{"compound": "Al1 Au4 Mg3", "space_group": "P4/mmm", "method": "DFT (r2SCAN)", "volume per atom [Å³ per atom]": 17.1}
{"compound": "Ca1 Ge2 Ir1 La1", "space_group": "C2/m", "method": "DFT (r2SCAN)", "volume per atom [Å³ per atom]": 23.5}